DFT results

r2SCAN run on MoNF (Pc) finished: theoretical density = 5.76 g/cm^3, atomisation energy per atom = 4.90 eV/atom
r2SCAN+rVV10 run on IrTe3 (Im-3), (310) surface finished: γ_surf = 0.2 J/m^2
r2SCAN+rVV10 run on SiS2 (I41/acd) finished: pressure coefficient of the mean refractive index = 57.22 10⁻³ per GPa, maximum stress-optic constant C = 24.22 per TPa, highest AO figure of merit for longitudinal acoustic waves = 45.85 10⁻¹⁵ s³/kg, maximum n⁷p²/(ρv) for Brillouin scattering = 1380 10⁻⁹ m² s/kg
r2SCAN run on LuO(NO3) (I-4), (110) surface finished: γ_surf = 0.3 J/m^2
r2SCAN+rVV10 run on KPo4Te3 (R-3m) finished: V/N = 36 Å^3/atom
r2SCAN run on Ti4In2B2C (R-3m) finished: theoretical density = 6.07 g/cm^3, energy above the convex hull of competing phases = 3 meV/atom, atomisation energy per atom = 5.63 eV/atom, total DOS at the Fermi energy = 0.30 per eV per atom
r2SCAN run on Li2AgTaTe4 (P-42m) finished: rigidity modulus = 7 GPa, E = 19 GPa
r2SCAN run on Ta2W3Si10 (100) surface (C2/m) finished: γ_surf = 2.5 J/m^2